Computed values

1. L21 ThAu2In, (110)-oriented surface, 7.5 Å slab: r²SCAN WF 3.70 eV
2. monoclinic TaW5 in C2/m, monoclinic: r²SCAN+SOC DOS within ~0.2 eV of E_F 0.327 states/eV per atom